Computed values

LDA predicts that orthorhombic SrInCuS₃ (Cmcm, no. 63) has a bulk modulus of 67 GPa. PET-OMat-S (machine-learned potential) predicts that tetragonal TiCo₄Cu₃ (I4/mmm, no. 139) has a bulk modulus of 163 GPa. MACE-MPA-0+D3(BJ) (machine-learned potential) predicts that monoclinic MgSiPSb (Cc, no. 9) has a bulk modulus of 70 GPa. r²SCAN gives scheelite SrWO₄ a bulk modulus of 74 GPa. Measurements on it find a bulk modulus of 64 GPa.